At the GGA-PBE level, Fe1 Mo1 Ni2 (P4/mmm) shows a volume of 12.3 Å³/atom. At the GGA-PBE level, Bi3 Sb5 (Cm) (Cm ordering, 42% unlike pairs) shows an energy relative to the R3m order of 8.445 meV/atom. According to DFT-LDA, Fe3 Mn1 (P-6m2) has a formation energy of -0.13 eV/atom. At the SevenNet-l3i5 (machine-learned potential) level, ordered YSc0.5Al0.5N2 (I4/mmm) shows a lowest optical phonon at the zone centre (negative if imaginary) of -257.8 cm⁻¹. According to r²SCAN, Pb2SSe (P4/nmm) (+1.5% biaxial strain in the (001) plane) has a lattice constant a of 4.363 Å, a lattice constant c of 12.14 Å, a density of 7.553 g/cm³, a mean distance to the nearest neighbour of 2.993 Å, a shortest distance from S to its first shell of neighbours of 2.950 Å and a longest distance from S to its first shell of neighbours of 3.085 Å. At the DFT-LDA level, ordered Ba0.5Sr0.5HfO3 (P4/mmm) (at 12 GPa) (remark: doubtful) shows a hole mass (harmonic mean over directions) of 1.123 m_e. According to GGA-PBEsol, ordered Au2Sb0.75As0.25 (P4mm) has a density of 14.17 g/cm³, a mean distance to the nearest neighbour of 2.770 Å, a lattice constant a of 3.994 Å, a lattice constant c of 14.81 Å and a mean distance from the Au site to its first shell of neighbours of 2.939 Å. At the r2SCAN+D3(BJ) level, Cl2 Nb1 S2 (C2/m) (-1.6% [100] uniaxial strain) shows a calculated band gap of 1.67 eV. In the lab, unstrained Cl2 Nb1 S2 (C2/m) shows a band gap of 1.89 eV (single crystal, 298 K, indirect, optical absorption). At the PET-OMAD-S (machine-learned potential) level, RuGe (Pm-3m) (on the lattice of RuSi) (remark: without LO-TO splitting) shows a highest zone-center phonon frequency of 225 cm-1. According to GGA-PBEsol, In1 N4 Sc2 Y1 (Cm) (+1.5% [100] uniaxial strain) has a lattice constant a of 21.53 Å, a lattice constant b of 3.273 Å, a lattice constant c of 5.677 Å, a density of 5.830 g/cm³, a mean distance to the nearest neighbour of 2.278 Å and a shortest distance from Sc to its first shell of neighbours of 2.222 Å. According to SevenNet-l3i5 (machine-learned potential), Ca1 Hf1 O2 S1 (P4/mmm) (at 3 GPa) has a volume of 16.7 Å³/atom. According to WC, B-α CsSnI3 (+2.4% [111] uniaxial strain) has an energy relative to the unstrained cell of 0.932 meV/atom and a uniaxial stress, positive in tension of 0.272 GPa. According to GGA-PBEsol, H3 O3 Sc1 (P6_3/m) has a calculated band gap of 4.33 eV. At the GGA-PBEsol level, Be1 Hg3 S3 Se1 (R3m) shows a calculated band gap of 0.00 eV. According to r²SCAN, ordered PdGe0.5Si0.5 (P2_1/m) (under +4.5% shear between [001] and [100]) has a density of states within about 0.2 eV of the Fermi level of 0.279 states/eV per atom, an energy relative to the unstrained cell of 9.078 meV/atom and a shear stress of 4.201 GPa. At the SCAN level, Co9 Nb1 Ta1 Ti1 (P4mm) (+3% (110) biaxial strain) shows a density of states within about 0.4 eV of the Fermi level of 0.877 states/eV per atom, an energy relative to the unstrained cell of 32.76 meV/atom and a mean in-plane stress, positive in tension of 14.43 GPa. According to MACE-MPA-0 (machine-learned potential), Mo1 Si6 W2 (C2/m) (-0.5% (001) biaxial strain) has a volume of 13.4 Å³/atom. According to GGA-PBE, ordered Ga0.2Al0.8Sb (R3m) ((0001) in-plane biaxial strain of +1.5%, no out-of-plane cell relaxation) has a mean electron effective mass of 0.04 m_e. According to DFT-LDA, Al1 In1 O6 Zn3 (R3m) (-1% (0001) biaxial strain) has a calculated band gap of 1.33 eV. According to HSE06@PBE, 10H-ZnS (P6_3mc) (-0.8% (0001) biaxial strain) has a calculated band gap of 3.36 eV. In experiments on unstrained ZnS (phase not stated), the band gap is 3.54 eV (bulk). At the DFT-LDA level, Sc1 Se2 Ta1 Te2 (P3m1) shows a calculated band gap of 0.00 eV. At the GGA-PBE level, inverse spinel MgGa2O4 (Imma) (-2.4% [010] uniaxial strain) shows a volume of 10.4 Å³/atom. At the GGA-PBE level, monoclinic AlNbO4 (C2/m) (+0.5% [100] uniaxial strain) (remark: doubtful) shows a hole mass (harmonic mean over directions) of 3.088 m_e. According to PBE+U, CrSnO4 (P21/c) has a volume of 15.7 Å³/atom. According to SevenNet-0 (machine-learned potential), Ta1 Ti1 W2 (F-43m) has a volume of 16.6 Å³/atom. At the PBE+U level, Na3V2FeO6 (C2/m) shows a net magnetic moment of 0.00 μB/atom. According to GGA-PBE, calcite LuBO3 (R-3c) (constrained to the InBO3 lattice) has a static dielectric constant of 13.9. According to r2SCAN+rVV10, Ge1 Hf1 O8 Ti2 (Pm) has a volume of 17.1 Å³/atom. According to GGA-PBE, Ni1 Si2 (I4/mmm) has a density of 4.943 g/cm³, a mean distance to the nearest neighbour of 2.335 Å, a lattice constant a of 3.313 Å, a lattice constant c of 7.031 Å and a shortest distance from Ni to another atom of 2.335 Å. As measured, Ni1 Si2 (Fm-3m) has a density of 4.83 g/cm³. According to PET-OMAD-S (machine-learned potential), H4 Pt1 (I4_1md) has a volume of 7.9 Å³/atom. At the PET-OMat-S+D3(BJ) (machine-learned potential) level, ordered AlSb0.25As0.75 (P-43m) (remark: without LO-TO splitting) shows a highest zone-center phonon frequency of 386 cm-1. At the rev-vdW-DF2 level, S1 Se5 (P1) (-1% [001] uniaxial strain) shows a hole mass (harmonic mean over directions) of 0.276 m_e, an energy relative to the unstrained cell of 0.370 meV/atom and a uniaxial stress, positive in tension of -0.438 GPa.